Computed values

DD-PBE0 on HSE06 geometries gives zinc replacing aluminum paired with carbon replacing aluminum in α-alumina (spin-1/2 center with charge -1 and roughly C1 symmetry) a N↑ − N↓ summed over all Al atoms of 0.05 electrons, a N↑ − N↓ summed over all C atoms of 0.68 electrons, a N↑ − N↓ summed over all O atoms of 0.27 electrons and a N↑ − N↓ summed over all Zn atoms of 0.00 electrons.

DD-PBE0 gives a-In-Ga-Zn-O (In:Ga:Zn = 1:4:1) containing an H_i defect (E_F at CBM, ½H₂ as reference state, 174-atom structure no. 8) (remark: a learned potential made the glass; not checked against measurements) a formation energy at the energetically preferred site for net charge -1, taking only the hydride form for the -1 state of -0.12 eV.

r2SCAN ΔSCF on r2SCAN+rVV10 geometries predicts that an Al atom (in CH3Al; bonded to C, and to 4 Ta of the surface) of the adsorbed product of the step AlMe2* → AlMe* + Me* (earlier: AlMe3 monomer dissociates at its bond to Me) on clean Ta(110) (θ = 0.81 nm⁻²) (remark: its lab check passed, but had no case like this; its calibration, in a metal, may not carry over; the product may have lower forms) has an Al 2p3/2 core-level binding energy relative to E_F (calibrated against one experimental peak) of 71.91 eV.

r2SCAN ΔSCF predicts that gold replacing titanium in tetragonal strontium titanate (charge -3, atom: Ti with 6 O at 1.75 to 2.10 Å, 4.6 Å from the defect) (remark: such values missed their lab check, which had only other elements) has an initial-state term of ΔE_B(Ti 2p) (defective minus perfect crystal) of -0.73 eV.

r2SCAN gives interstitial diffusion of B along the (131) twin boundary of the C54 phase of TiSi₂ (with a the shortest axis and c the longest) (remark: not checked against measurements) a migration energy along [101̄] of 1.97 eV, a migration energy in the plane, orthogonal to [101̄] of 1.97 eV, a lowest-direction migration energy relative to bulk of 0.27 eV and a migration barrier in the easiest direction minus the bulk's, plus the segregation energy of -0.05 eV.

r2SCAN-D4//ωB97X-D3(BJ) gives the gas-phase reaction Rh(C₂H₄)(acac) + CH₄ → RhH(C₂H₄)(acac)(CH₃) (acac: acetylacetonate) (remark: the same calculation in ωB97M-V missed its lab check on activation energies; the saddle lies below the product) an activation enthalpy ΔH‡ at 298 K for the singlet pathway from isolated reactants of -36.1 kJ mol⁻¹.

RPBE at r2SCAN's lattice predicts that hydrogen in an interstitial position paired with hydrogen in an interstitial position in HZO (Pc) (polar orthorhombic phase, Hf and Zr in alternate (001) planes, charge -2, C1 symmetry, local vibrational mode: the highest of 6) has a harmonic frequency calculated in the 96-atom host supercell with one k-point of 1656 cm^-1.

r2SCAN predicts that an O atom (bonded to 3 In and 1 Zn; 3.52 Å from the defect) at an O vacancy (charge +2; the missing O was bonded to 1 In, 1 Ga and 1 Zn; nearest metals Zn at 2.3 Å, In at 2.4 Å, Ga at 2.6 Å, In at 3.0 Å and In at 3.2 Å) in a-In–Ga–Zn–O with cation ratio In:Ga:Zn = 2:3:1 (remark: such values missed their lab check; a learned potential made the glass; includes a lasting rearrangement of the glass; the sign means little, as η is near 1) has a ¹⁷O quadrupole coupling C_Q (eQV_zz/h) of -1.62 MHz and a quadrupolar asymmetry of 0.96.